Calculated properties

gaseous CH2FCH=CH2⁺, doublet, cation of: 3-fluoropropene / ωB97X-D3(BJ) / integrated spin density on the CH fragment (Hirshfeld partitioning): 0.34 / Hirshfeld spin density on F: 0.01
gaseous EtCHO⁺, doublet, cation of: propanal / ωB97X-D3(BJ) / integrated spin density on the CH fragment (Hirshfeld partitioning): 0.18 / Hirshfeld spin density on O: 0.66